Computed values

LAK on r2SCAN geometries predicts that an O atom (bonded to 1 In and 3 Zn; 3.85 Å from the defect) at interstitial H (charge -1; as a hydroxyl; nearest metals Zn at 2.4 Å, Ga at 2.4 Å, Zn at 2.5 Å, In at 2.7 Å and In at 2.8 Å) in amorphous InGaZnO4 (remark: such values missed their lab check; a learned potential made the glass; metals trap two of the electrons, and in HSE06 such forms are almost never as stable as charge +1) has a quadrupole coupling C_Q of ¹⁷O of -1.34 MHz.